Calculated properties

Crystal	Case	Functional	Remark	Activation energy (E$_{a}$) relative to the adsorbed reactant state [eV]	E$_{TS}$ relative to the gas-phase reactant [eV]
reaction Al(Me-amd)(C2H5)2* → Al(C2H5)2* + Me-amd* on Al/Cu-terminated η2-CuAl(001) (axes b < c < a)	Me-amd: N,N'-dimethylacetamidinate	optB88-vdW//rev-vdW-DF2	the same calculation in rev-vdW-DF2 missed its lab check	0.41	-1.70